free pair of neutral hydrogen and osmium atoms, positive sign corresponds to δ+ on Os, lowest electronic state obtained; scalar-relativistic r2SCAN; dipole moment function μ(R) at R = 1.3 Å: 1.09 D